antiferrodistortive strontium titanate, nickel substitutional on titanium (Ni_Ti), charge -2, spin 1, about C4h symmetry, nucleus: Ni with 6 O at 2.04 Å, part of the defect and with the most spin / HSE06 (remark: transition-metal guests' couplings missed their lab check; much of the isotropic part may be the PAW potential's error; some of the distortion may be the host's own; the orbital term is left out, and may be large) / isotropic ⁶¹Ni hyperfine coupling a 73.0 MHz